DFT results

V_O–H complex near the a-Al2O3/a-SiO2 interface, 0.5 Å into the amorphous SiO2 from interface 1 by DFT-HSE06 (remark: one site in one model; shallow levels aren't counted; the passivant doesn't stay bonded at the defect; includes a wider rearrangement of the stack; its depth differs with its charge) -> stable charge state at the a-Al2O3 VBM 3 e, stable charge q with the Fermi energy at the amorphous Al2O3 conduction-band edge -1 e